Calculated properties

r²SCAN gives an additional hafnium atom in the amorphous Si3N4 matrix (charge q = +2, E_F − E_VBM = E_g/2, mean of the per-cell minimum-energy sites) (remark: not checked against measurements; a learned potential made the glass; the guest binds to a flaw of the glass in some cells) an insertion energy relative to bulk Hf of 0.49 eV and a solution energy relative to a free Hf atom of -5.88 eV.
RPBE on r2SCAN geometries gives Ga_Al in PtAl2 (platinum dialuminide) [No. 225] (element-rich limits at μ_i = μ_i(pure element) or where a vacancy formation energy reaches zero, other compounds neglected) (remark: not checked against measurements) a solution energy of Ga under Pt-rich conditions, relative to bulk Ga of -0.87 eV and a solution energy of Ga under Al-rich conditions, relative to bulk Ga of 0.44 eV.